tetragonal O6RuSr2Zr (space group P4/mmm, No. 123), at 2 gigapascals
functional: PBE
remark: doubtful
D(E) averaged from about 0.2 eV below to about 0.2 eV above E_F: 0.278 states/eV per atom
max. atomic spin moment m_s: 1.392 μB

tetragonal C2Cr5ScSn2 (space group I4/mmm, No. 139)
functional: r2SCAN
D(E) averaged from about 0.2 eV below to about 0.2 eV above E_F: 0.788 states/eV per atom
DOS spin polarization near E_F: 39.60 %
max. atomic spin moment m_s: 2.979 μB

TiSnTaS6, sheet
functional: LDA
ΔE_f: -0.94 eV per atom

rhombohedral ordered SnSe0.5Te0.5 (space group R-3m, No. 166), at the lattice parameters of Pb2SeTe
functional: PBE
average nearest-neighbor distance ⟨d_NN⟩: 3.177 Å
⟨d_NN⟩ (Sn site, 6-fold coordination): 3.196 Å

rutile O2W
functional: LAK
D(E) averaged from about 0.2 eV below to about 0.2 eV above E_F: 0.240 states/eV per atom

cubic CCo3Li (space group Pm-3m, No. 221), spin-paired calculation
functional: MS2
D(E) averaged from about 0.2 eV below to about 0.2 eV above E_F: 0.830 states/eV per atom
energy difference ΔE relative to the calculation started from ferromagnetic (FM) order: 192.8 meV per Co atom

orthorhombic FeMnNi (space group Fmm2, No. 42)
functional: PBEsol
D(E) averaged from about 0.4 eV below to about 0.4 eV above E_F: 1.350 states/eV per atom
max. atomic spin moment m_s: 1.937 μB

Mn2SnS4 (space group Cmmm), -1.2% biaxial strain in the (001) plane
functional: r2SCAN
max. atomic spin moment m_s: 4.275 μB